Calculated properties

DFT (PBEsol) run on Mn6InGaC2 (Fm-3m) finished: energy of mixing from Mn3InC and Mn3GaC in the Pm-3m structure = 10.86 meV/atom, Poisson's ratio (Hill average) = 0.259, longitudinal speed of sound in a polycrystal = 7.098 km/s, transverse speed of sound in a polycrystal = 4.049 km/s, elastic Debye temperature = 601.2 K